SevenNet-0 (machine-learned potential) run on tetragonal Sc2Te2Se (I-4m2) finished: ΔEf = -1.2 eV atom⁻¹
vdW-DF-cx run on BaSrRu2O6 (Amm2) finished: volume per atom = 13 Å3/atom